Calculated properties

monoclinic Al2Si2O7 in C2/c by the RPA on the rivals' mixture (on r²SCAN's orbitals) → energy above the rivals' mixture by the RPA 10 meV per atom
monoclinic Cu2Al2TeS3 in C2 by the RPA on the bulk modulus (on r²SCAN's orbitals) → bulk modulus by the RPA 77.4 GPa
trigonal LiCaCoF6 in P-31c by DFT-r2SCAN → formation energy -3.10 eV per atom
tetragonal Zr5BN4 in I4/m by DFT-r2SCAN → net magnetic moment 0.00 μB per atom
CaMg2As2 in P-3m1 by diffusion Monte Carlo on cohesion (with LDA's fixed nodes) → cohesive energy by diffusion Monte Carlo 3.29 eV per atom
paracostibite (CoSbS) by r²SCAN+rVV10 → bulk modulus 127 GPa
Na2IrF6 in P-31m by DFT-r2SCAN → bulk modulus 49 GPa
tetragonal MnFe7 in I4/mmm by DFT-r2SCAN → density 7.59 g/cm³, energy above competing phases 59 meV/atom, cohesive energy 4.43 eV/atom, states at Fermi level 0.66 per eV per atom